Computed values

- monoclinic Zn4Mg2Se5Te (space group Cm, no. 8), +2% (100) biaxial strain: DFT-r2SCAN calculated min. direct gap 1.581 eV
- monoclinic CdAg2SiS3Te (space group Cm, no. 8), (001)-plane biaxial strain: +2.4%, cell clamped out of plane: HSE03 calculated min. direct gap 1.422 eV
- orthorhombic LiGeNO (space group Pmmn, no. 59): DFT-HSE06 calculated min. direct gap 3.346 eV
- rhombohedral GaSc3Se3S3 (space group R3, no. 146): DFT-HSE06 calculated min. direct gap 2.310 eV